DFT results

Within r2SCAN molecular dynamics, the recoil ejection of Hf from the surface of pristine monoclinic HfO2(-111) (PKA: Hf with 6 Hf–O bonds to the surface, depth from topmost atom: 0.91 Å, E_PKA = 17.38 eV, direction: outward normal, cell: 1.31 nm², temperature: 0 K, one trajectory) is found to have a vertical rise Δz of Hf at 143.48 fs of 3.53 Å, a vertical rise Δz of Hf at 187.42 fs of 4.00 Å and a vertical rise Δz of Hf at 246.3 fs of 4.51 Å.